Simulation summary

## Mg2GeO4 (magnesium orthogermanate) (Pbam, #55), (010)-oriented surface, t_film = 9.0 Å
TASK results
ionisation energy: 6.5 eV

## Na2CN2 (disodium cyanamide) (C2/m, #12), (100)-oriented surface, t_film = 14.2 Å
SOGGA results
ionisation energy: 4.0 eV

## HgTeSe2 (C2/m, #12), atomically thin sheet, 1L
TPSS results
ionisation energy: 5.4 eV

## CaAg2GeF8 (Cmmm, #65), (010)-oriented surface, t_film = 7.6 Å
GGA-PBEsol results
ionisation energy: 6.3 eV

## Rb3TaSe2Po2 (Fmm2, #42), (110)-oriented surface, t_film = 17.0 Å
r²SCAN results
ionisation energy: 4.9 eV

## AlBN2 (R3m, #160), (11-20)-oriented surface, t_film = 8.5 Å
vdW-DF-cx results
ionisation energy: 5.1 eV

## Al2BAs3 (Imm2), (100) surface, 11.2 Å film
MS-B86bl results
ionisation energy: 5.2 eV

## BaAg2HfSe4 (I222, #23), (001)-oriented surface, t_film = 4.2 Å
rMS-RPBEl results
ionisation energy: 5.5 eV